First-principles data

crystal, space group, method, remark, energy of mixing from BeTe and MnTe in the F-43m structure [meV/atom]
monoclinic BeMn5Te6, Cm, DFT-LDA, not the ground state; doubtful: it includes the strain energy of another functional's geometry, 6.565